First-principles data

With PET-OMat-S (machine-learned potential), we obtain for 2H-aluminium nitride (sheared by +0.75% between the [0001] and [1-100] axes) an energy difference ΔE with respect to the unstrained lattice of 0.206 meV atom⁻¹ and a shear stress of 0.832 GPa.